Calculated properties

Task: estimate the r2SCAN result for tetragonal BaLa5O8 [I-4, tetragonal] (remark: doubtful: the cell is unstable against strain in DFT).
Answer: C11 112.9 GPa, C12 103.8 GPa, C13 83.61 GPa, C33 194.4 GPa and C44 25.04 GPa

Q: What does HSE06 give for trigonal PtRuF6 [P312, trigonal] (at the lattice parameters of NiRuF6)?
A: The largest local spin magnetic moment μ_spin is 1.138 μ_B.

Q: What does PBEsol give for hexagonal HfTaAl [P63/mmc, hexagonal]?
A: The bulk elastic modulus is 152 GPa.

Task: estimate the LDA result for tetragonal Al3PAs2 [I-4m2, tetragonal].
Answer: enthalpy of formation -0.54 eV atom⁻¹

Q: What does r2SCAN give for rhombohedral PtNi3Se6 [R3, rhombohedral]?
A: The average volume per atom is 18.1 Å³/atom.

Q: What does r2SCAN give for rhombohedral Sn2SiGe2 [R3m, rhombohedral] (under biaxial strain of -1.2% in the (0001) plane)?
A: The unit-cell parameter a is 4.179 Å, the unit-cell edge length c is 52.53 Å, the calculated density is 5.151 g/cm^3, the mean distance to the closest neighbouring atom is 2.532 Å, the shortest Si nearest-neighbour distance is 2.399 Å and the maximum distance from Si to its first-shell neighbors is 2.578 Å.

Task: estimate the r2SCAN result for tetragonal Sc3PdNi2 [P4/mmm, tetragonal].
Answer: average volume per atom 16.3 Å³/atom

Q: What does PBEsol give for rhombohedral Ga2Al3P5 [R3m, rhombohedral] (uniaxial [11-20] strain of +3.6%)?
A: The average volume per atom is 20.7 Å³/atom.